First-principles data

compound  symmetry  functional  cell volume per atom [A^3/atom]
KLuI4  P2/c  HSEsol  45
B$_4$C$_4$GdY  I422  r²SCAN  10